AgLa<sub>3</sub>S<sub>7</sub>Si (P6<sub>3</sub>, No. 173) by DFT-r2SCAN → static dielectric constant 15.2
BeO<sub>16</sub>Si<sub>4</sub>Zn<sub>7</sub> (P2, No. 3) by DFT-r2SCAN → static dielectric constant 8.8
lead tantalum oxide (Pb<sub>3</sub>Ta<sub>4</sub>O<sub>13</sub>) (R3m, No. 160) by DFT-HSE06 → static dielectric constant 80.5
dicalcium pyrophosphate (C2/m, No. 12) by DFT-HSE06 → static dielectric constant 7.1 [expt.: Ca2P2O7 (α, P21/c): static permittivity = 7.8 (ceramic, microwave frequency)]
potassium beryllium phosphate (Pna2<sub>1</sub>, No. 33) by r2SCAN+rVV10 → static dielectric constant 6.2
BrO<sub>5</sub>ScZr<sub>2</sub> (P2<sub>1</sub>/m, No. 11) by r2SCAN+D4 → static dielectric constant 15.0
Cs3AsO4 (Pnma) by r2SCAN+rVV10 → static dielectric constant 7.7
strontium hafnium nitride (SrHfN<sub>2</sub>) (P6<sub>3</sub>/mmc, No. 194) by r2SCAN+rVV10 → static dielectric constant 61.0
ordered Zr<sub>0.5</sub>Ti<sub>0.5</sub>Se<sub>2</sub> (P2/c, No. 13) by r2SCAN+rVV10 → static dielectric constant 80.4
GaBr2O4(ClO2) (P1) by DFT-r2SCAN → static dielectric constant 5.3
lithium cadmium fluoride (Li<sub>2</sub>CdF<sub>4</sub>) (Cmmm, No. 65) by DFT-r2SCAN → static dielectric constant 6.9
lanthanum protactinium oxide (LaPaO<sub>4</sub>) (I4<sub>1</sub>/amd, No. 141) by DFT-r2SCAN → static dielectric constant 27.7
NBT (Pmc2<sub>1</sub>, No. 26) by DFT-r2SCAN → static dielectric constant 132.0 [expt.: Bi0.5Na0.5TiO3 (alloy, rhombohedral perovskite, R3c): static permittivity = 525 (ceramic, at 1 MHz)]
AsO<sub>6</sub>Sb<sub>3</sub> (P1, No. 1) by r2SCAN+rVV10 → static dielectric constant 11.3
calcite lutetium borate (R-3c, No. 167) by DFT-r2SCAN → static dielectric constant 11.8
strontium thorium nitride (SrThN<sub>2</sub>) (R-3m, No. 166) by r2SCAN+rVV10 → static dielectric constant 54.6